Calculated properties

- CdCl₂ in Fm-3m, #225: PBE+D3(BJ) relative energy vs. the R-3m polymorph 197.2 meV per atom
- ZnMg₃O₄ in P4/mmm, #123: DFT (PBEsol) relative energy vs. the R-3m polymorph -2.12 meV per atom